Calculated properties

## a 5-layer stack of WSe2 in AbA BcB AbA CaC AcA stacking, sites lettered from the bottom, anions in capitals
optB86b-vdW results
remark: not checked against measurements
⟨φ⟩_2 − ⟨φ⟩_1 (layer averages of the electrostatic potential at the atoms, numbered from the lowest layer): -39.2 mV
⟨φ⟩_3 − ⟨φ⟩_2 (layer averages of the electrostatic potential at the atoms, numbered from the lowest layer): 49.1 mV
⟨φ⟩_4 − ⟨φ⟩_3 (layer averages of the electrostatic potential at the atoms, numbered from the lowest layer): 49.9 mV
⟨φ⟩_5 − ⟨φ⟩_4 (layer averages of the electrostatic potential at the atoms, numbered from the lowest layer): -8.2 mV

## VAl3(1 0 2) slab (I4/mmm, No. 139), axes: 3.8 × 3.8 × 8.3 Å
r²SCAN+rVV10//rev-vdW-DF2 results
remark: not checked against measurements
work function φ: 4.13 eV

## cubic diamond (C), W_i defect, neutral, defect concentration 1 × 10²⁰ cm⁻³
HSE06 (partly with r²SCAN force constants) + T-matrix and Boltzmann transport results
remark: the same calculation in r2SCAN missed its lab check; from a small supercell, whose images affect the defect strongly
drop in κ_lat at T = 300 K: 86 %
increase in thermal resistivity at 300 K: 2.4 m K/kW

## Au (Fm-3m, No. 225), freestanding (110) thin film (t = 0.44 nm), thickness of 3 atomic planes
r²SCAN results
electronic density of states at the Fermi energy, N(E_F): 0.320 states/(eV atom)

## aminated monoclinic HfO2(001), with 3.8 bridging NH2 and 3.8 bridging OH per nm², after adsorbing 1.9 HCl per nm², reaction HCl(g) → HCl(surface, split or whole), 1.05 nm² cell
r²SCAN+rVV10 results
remark: not checked against measurements; a rebuilt layer, which a real surface needn't reach; the starting surface has a lower form
integral reaction energy at this coverage, averaged from zero coverage: -1.96 eV
mean ΔE_rxn from 0.9 nm⁻² up to this coverage: -1.99 eV

## isolated neutral Ti–Ge diatomic system, minimum-energy electronic state among those found
scalar-relativistic r²SCAN results
HOMO energy at 1.2 Å: -3.69 eV
HOMO energy at 1.3 Å: -3.75 eV
HOMO energy at 1.4 Å: -3.75 eV
HOMO energy at 1.5 Å: -3.54 eV
HOMO energy at 1.6 Å: -4.05 eV
HOMO energy at 1.8 Å: -4.20 eV

## amorphous indium gallium oxide with an atomic In:Ga ratio of 1:1, O vacancy (charge +1; the missing O was bonded to 3 In; nearest metals In at 2.0 Å, In at 2.0 Å, In at 2.4 Å, Ga at 3.2 Å and In at 3.5 Å)
HSE06 results
remark: not checked against measurements; a learned potential made the glass
excess energy over the mean of the next higher and next lower charge states (positive means never the ground state): 0.70 eV

## Ru (P6_3/mmc, No. 194), isolated [2-1-10] nanowire with a diameter of 1.21 nm, made, 23 atoms in one repeat length
RPBE on rescaled r²SCAN geometries results
remark: functionals differ widely on its moments; its moments gain little, and may vanish with more k-points
maximum magnetic moment per atomic site: 0.00 μB

## atomic Br adlayer on the Mo/Si-terminated (110) surface of tetragonal MoSi2, supercell area of 1.25 nm²
rev-vdW-DF2 results
remark: the surface itself rearranges
electron work function at a surface coverage of 8.8 nm⁻²: 5.28 eV
mean Bader charge per adsorbate at 8.8 per nm²: -0.46 e
electron work function at a surface coverage of 9.6 nm⁻²: 5.27 eV
mean Bader charge per adsorbate at 9.6 per nm²: -0.46 e
electron work function at a surface coverage of 10.4 nm⁻²: 5.34 eV
mean Bader charge per adsorbate at 10.4 per nm²: -0.44 e

## gas-phase reaction AlBr3(NCMe) → AlBr3 + MeCN, NCMe: acetonitrile
PBE0-D3(BJ) results
Al-L bond length in the reactant (L = leaving ligand, bound through N): 1.967 Å
total Wiberg-Mayer bond index to the leaving ligand: 0.43
compliance-based force constant of the bond that breaks: 133 N/m
q_Bader(leaving ligand) in the reactant: 0.00 e
D_e (frozen fragment geometries): 150 kJ mol⁻¹

## NaCl-type GaN with 12.5% Zn and 4.17% Mo substitution on the cation sublattice, zero pressure, one Ga40Zn6Mo2N48 SQS
HSE06 on r²SCAN+rVV10 geometries results
remark: the same calculation in r2SCAN+rVV10 missed its lab check
energy referenced to the wurtzite polymorph: 799.8 meV per formula unit

## Re2P (Pnma, No. 62), geometry optimized at the r²SCAN level, axis convention b < a < c
r²SCAN results
Sharvin conductance per unit area through the (001) plane: 0.602 ×10¹⁵ S/m²
Sharvin conductance per unit area through the (100) plane: 0.504 ×10¹⁵ S/m²
Sharvin conductance per unit area through the (010) plane: 0.581 ×10¹⁵ S/m²
Sharvin conductance per unit area through the (110) plane: 0.550 ×10¹⁵ S/m²
Sharvin conductance per unit area through the (101) plane: 0.541 ×10¹⁵ S/m²
Sharvin conductance per unit area through the (011) plane: 0.596 ×10¹⁵ S/m²

## F-transfer step from adsorbed AlHF to the Mo(110) surface, AlHF* → AlH* + F*
optB88-vdW//rev-vdW-DF2 results
remark: this method puts whole depositions too far uphill
reaction energy relative to isolated adsorbed species, without coadsorbate interactions: 0.71 eV

## Al3Sc (Pm-3m, No. 221), freestanding (111) thin film (t = 0.71 nm), 3 atomic planes, ordered array of 3.5 F adatoms per nm² on the upper surface, at 300 K, current flow in the [10-1] direction
RPBE on rescaled r²SCAN geometries results
remark: not checked against measurements
ballistic Landauer conductance per unit width at μ − E_F = -0.2 eV: 3.58 G₀/nm
ballistic Landauer conductance per unit width at μ − E_F = -0.1 eV: 2.42 G₀/nm
ballistic Landauer conductance per unit width at μ − E_F = +0.1 eV: 3.54 G₀/nm
ballistic Landauer conductance per unit width at μ − E_F = +0.2 eV: 3.44 G₀/nm

## Si(100)-(2×1):H with H–Si–Si–H dimers, C atom (in C2H2; bonded to H and C, and to Si of the surface; one of 2 alike) of reacted C2H2 (inserted into a surface Si-Si bond), at a coverage of 0.85/nm²
HSE06 ΔSCF on r²SCAN+rVV10 geometries results
remark: other products may be lower; less sure, as electrons probably drifted into a level that the hole pulls down
C 1s core-level binding energy (CLBE, from the surface's pre-adsorption vacuum level, aligned to one measured peak): 288.54 eV

## N(CH3)2/ZrSi2(021) adlayer (Si-terminated substrate, axes c < a < b), supercell area of 0.92 nm²
RPBE//rev-vdW-DF2 results
remark: not checked against measurements; the surface itself rearranges; a forced packing, past saturation
average formation energy per adsorbate at a coverage of 6.6 nm⁻², relative to gas-phase CH4, NH3 and H2: 3.28 eV

## InGaZnO4 (amorphous, low density, 5.24 g/cm³), In atom (with a share of the trapped electrons; neighbours O at 2.07, 2.13 and 2.21 Å; nearest metal In at 2.84 Å; 1.78 Å from the defect) at an O vacancy holding one H (charge -1; as H on metal; the missing O was bonded to 2 In and 1 Zn; nearest metals In at 1.6 Å, In at 1.8 Å, Zn at 2.2 Å, Zn at 2.6 Å and In at 3.4 Å)
r²SCAN results
remark: such values missed their lab check, which had only other elements; a learned potential made the glass; metals trap two of the electrons, and in HSE06 such forms are almost never as stable as charge +1
nuclear quadrupole interaction constant C_Q(¹¹⁵In): 201 MHz
EFG tensor asymmetry: 0.83

## isolated neutral Se–Pt diatomic system, lowest-lying state found, measured from the free-atom dissociation limit
scalar-relativistic LDA results
remark: not checked against measurements
pair interaction energy at an interatomic distance of 0.35 Å: 9055.2 eV
pair interaction energy at an interatomic distance of 0.4 Å: 6216.3 eV
pair interaction energy at an interatomic distance of 0.45 Å: 4385.0 eV
pair interaction energy at an interatomic distance of 0.5 Å: 3125.8 eV
pair interaction energy at an interatomic distance of 0.6 Å: 1635.8 eV
pair interaction energy at an interatomic distance of 0.7 Å: 920.6 eV

## Sn(NMe2)4 adsorbed on bare W(110), coverage 0.88 per nm², reacted: split into SnC4H12N2 (on W) and 2 × C2H6N (on W), 2 Sn-N bonds opened
rev-vdW-DF2 results
remark: the same calculation in r2SCAN+rVV10 missed its lab check; other products may be lower
reactive adsorption energy from the gas (negative if exothermic): -6.09 eV

## gaseous Ru(CO)3(py), name: tricarbonyl(pyridine)ruthenium
ωB97M-V without VV10//ωB97X-D3(BJ) results
remark: not checked against measurements
average static electronic dipole polarizability: 22.9 Å³

## gaseous Co(CO)2(NO)(NH3)⁻, doublet, anion of: amminedicarbonyl(nitrosyl)cobalt
ωB97X-D3(BJ) results
remark: the ion is at best metastable
∠N–Co–N: 85 degrees

## reaction 1/2 [IrCl3]2(g) + 1/2 (CH3)2NNH2(g) → Ir(s) + HCN(g) + 3 HCl(g)
ωB97M-V with measured sublimation enthalpies results
remark: this method missed its lab check
reaction enthalpy at 298 K: -1.39 eV

## β-Si3N4(0001) surface terminated with 6.0 F and 6.0 NH per nm², ligand transfer F* + BCl3 → Cl* + BFCl2, which hands Cl to a top Si atom (originally bonded to 3 N and 1 F), 1.50 nm² supercell
transition-state theory on ωB97M-V//r²SCAN+rVV10 with a CCSD(T) cluster correction results
remark: r2SCAN+rVV10 missed its lab check on barriers
log10 of the rate per empty site in s⁻¹ for gas-phase reactant at 1 Torr crossing the barrier at 150 °C: -15.5
log10 of the rate per empty site in s⁻¹ for gas-phase reactant at 1 Torr crossing the barrier at 250 °C: -12.3
log10 of the rate per empty site in s⁻¹ for gas-phase reactant at 1 Torr crossing the barrier at 350 °C: -10.2
log10(k/s⁻¹) from the adsorbed state at 150 °C: -8.9
log10(k/s⁻¹) from the adsorbed state at 250 °C: -5.1
log10(k/s⁻¹) from the adsorbed state at 350 °C: -2.4

## c-C(CH2CH3)(SiH3)CHCHCHCH on CoSi2(110) with mixed Co/Si termination
RPBE//rev-vdW-DF2 results
remark: the same calculation in rev-vdW-DF2 missed its lab check
adsorbate binding energy (negative = attractive): -0.16 eV
energy of formation from CH4(g), SiH4(g) and H2(g): 8.16 eV